First-principles data

- gaseous IrBr(CO)2⁻, doublet, anion of: bromodicarbonyliridium: ωB97X-D3(BJ) Ir–Br interatomic distance 2.490 Å, distance from central Ir to ligand C 1.831 Å, smallest bromine–iridium–carbon angle 122 degrees, largest ∠Br–Ir–C 143 degrees, angle between two Ir–C bonds 96 degrees